Computed values

Formula, Symmetry, Case, Method, Remark, Result
triclinic Cu13 Ni2, P1̄, "(010) surface, 10.7 Å film", r2SCAN meta-GGA, -, average DOS within approximately ±0.2 eV of the Fermi level 0.395 states/eV per atom
Sr2Ca, I4/mmm, "(110) surface, 5.8 Å film", r2SCAN+D4, -, average DOS within approximately ±0.2 eV of the Fermi level 1.153 states/eV per atom
monoclinic Au1 La4 Ru1, C2/c, "(100) surface, 8.3 Å film", r2SCAN+SOC, -, average DOS within approximately ±0.2 eV of the Fermi level 1.158 states/eV per atom
hexagonal La1 Rh2, P6₃/mmc, "(101̄0) surface, 13.9 Å film", r2SCAN meta-GGA, -, average DOS within approximately ±0.2 eV of the Fermi level 0.858 states/eV per atom
tetragonal Nb2 Sn1, I4/mmm, "(001) surface, 4.5 Å film", HISS, -, average DOS within approximately ±0.2 eV of the Fermi level 0.963 states/eV per atom
tetragonal Ag2 Ba1 Ga1 Ge1, P4/nmm, -, PBEsol+D3(BJ), doubtful, average DOS within approximately ±0.2 eV of the Fermi level 0.510 states/eV per atom
RhPtPd4, -, "(001) film, about 13 Å thick (on the ordered crystal's own axes), with Ag for the outermost Pd", HSE06 hybrid DFT, -, average DOS within approximately ±0.2 eV of the Fermi level 0.490 states/eV per atom; electron spin polarization in an energy window around EF -60.42 %; largest local spin magnetic moment μ_spin 1.679 μ_B
Pd7SnGe2, I4/mmm, -, HSE06 hybrid DFT, -, average DOS within approximately ±0.2 eV of the Fermi level 0.291 states/eV per atom
Cu1 Ga1 Pd1, -, "film, in (100) orientation,, about 8 Å thick, with Ag for the outermost Cu", r2SCAN meta-GGA, doubtful, average DOS within approximately ±0.2 eV of the Fermi level 0.438 states/eV per atom
tetragonal In1 La1 Mg1 Sr1, P4mm, "(110) surface, 11.1 Å film", r2SCAN+SOC, -, average DOS within approximately ±0.2 eV of the Fermi level 0.916 states/eV per atom
tetragonal Ag1 Co1 Y2, P4/mmm, "(110) surface, 7.1 Å film", r2SCAN meta-GGA, doubtful, average DOS within approximately ±0.2 eV of the Fermi level 0.801 states/eV per atom
tetragonal Mg2 Nb1 Pd3, P4/mmm, "(101) surface, 14.1 Å film", HSE06 hybrid DFT, -, average DOS within approximately ±0.2 eV of the Fermi level 0.431 states/eV per atom
tetragonal Hg2 In2 Sr1, I4/mmm, "(100) surface, 9.1 Å film", r2SCAN meta-GGA, doubtful, average DOS within approximately ±0.2 eV of the Fermi level 0.507 states/eV per atom
monoclinic Sc3 Si1 Te2, C2/m, "(010) surface, 6.0 Å film", HSE12, -, average DOS within approximately ±0.2 eV of the Fermi level 0.311 states/eV per atom
tetragonal C2 Ni1 Sc1, P4/nmm, "(100) surface, 6.7 Å film", SG4, -, average DOS within approximately ±0.2 eV of the Fermi level 0.517 states/eV per atom
yttrium disilicide, -, "film, in (110) orientation,, about 8 Å thick, with Lu for the outermost Y", DFT-LDA, -, average DOS within approximately ±0.2 eV of the Fermi level 0.452 states/eV per atom
monoclinic Co4 Ga3 Hf2, C2/m, "(110) surface, 11.1 Å film", r2SCAN meta-GGA, "doubtful: the cells may be in different spin or electronic states, so their differences needn't come from the stated change", average DOS within approximately ±0.2 eV of the Fermi level 0.371 states/eV per atom; electron spin polarization in an energy window around EF 20.82 %
monoclinic Te6 V2 Zr1, C2/m, "freestanding sheet, 1 layer", r2SCAN+D3(BJ), "doubtful: the cells may differ in a second way, such as a distortion that only some of them made, so their differences needn't come from the stated change", average DOS within approximately ±0.2 eV of the Fermi level 0.464 states/eV per atom; electron spin polarization in an energy window around EF 56.64 %; largest local spin magnetic moment μ_spin 1.782 μ_B
NbCoTe2, Cmce, "sheet, 2 layers", DFT (PBEsol), -, average DOS within approximately ±0.2 eV of the Fermi level 0.812 states/eV per atom
hexagonal Cu1 Dy1 Sn1, P6₃mc, -, r2SCAN meta-GGA, -, average DOS within approximately ±0.2 eV of the Fermi level 2.098 states/eV per atom; electron spin polarization in an energy window around EF -88.25 %; largest local spin magnetic moment μ_spin 4.712 μ_B
hexagonal Ba2 Cu6 P3, P6̄2m, "(101̄0) surface, 13.3 Å film", BEEF-vdW, -, average DOS within approximately ±0.2 eV of the Fermi level 0.235 states/eV per atom
HfPdCu, P4/mmm, "(110) surface, 4.7 Å film", OFR2, -, average DOS within approximately ±0.2 eV of the Fermi level 0.689 states/eV per atom
triclinic Ag4 Cu5, P1̄, "(001) surface, 5.8 Å film", r2SCAN meta-GGA, doubtful, average DOS within approximately ±0.2 eV of the Fermi level 0.274 states/eV per atom
Ru3Ir2NiAl2, P4/mmm, "(110) surface, 3.9 Å film", r2SCAN meta-GGA, -, average DOS within approximately ±0.2 eV of the Fermi level 1.560 states/eV per atom
CrIr, P-6m2, "(11-20) surface, 9.3 Å film", DFT (PBEsol), -, average DOS within approximately ±0.2 eV of the Fermi level 0.945 states/eV per atom
rhombohedral Cu1 Ga1 La1 Ni1, R3m, "(112̄0) surface, 8.4 Å film", HSE06 hybrid DFT, -, average DOS within approximately ±0.2 eV of the Fermi level 0.585 states/eV per atom
monoclinic C1 Cr1 Mo1 Si2 Y2, Cm, "(010) surface, 7.4 Å film", r2SCAN+rVV10, -, average DOS within approximately ±0.2 eV of the Fermi level 0.460 states/eV per atom
orthorhombic Ge2 Si2 Ti5 W1, Cmmm, "(100) surface, 5.3 Å film", HSE06 hybrid DFT, -, average DOS within approximately ±0.2 eV of the Fermi level 0.471 states/eV per atom
Cr1 Rh3, -, "film, in (100) orientation,, about 8 Å thick, with Pt for the outermost Cr", r2SCAN meta-GGA, -, average DOS within approximately ±0.2 eV of the Fermi level 1.288 states/eV per atom
Y2ScZr3N6, C2/m, "(010) surface, 4.9 Å film", r2SCAN meta-GGA, -, average DOS within approximately ±0.2 eV of the Fermi level 0.422 states/eV per atom
tetragonal Nb1 Ru3, I4/mmm, "(100) surface, 3.8 Å film", HSE03, -, average DOS within approximately ±0.2 eV of the Fermi level 1.290 states/eV per atom
Sn1 Zr8, -, "film, in (110) orientation,, about 14 Å thick ({100} on the underlying cubic axes), with Sc for the outermost Zr", r2SCAN meta-GGA, -, average DOS within approximately ±0.2 eV of the Fermi level 1.416 states/eV per atom